Simulation summary

crystal	space group	case	theory	energy relative to the P63/mmc structure [meV/atom]
BN	P63/mmc	started as NiAs type	GFN1-xTB (tight binding)	1864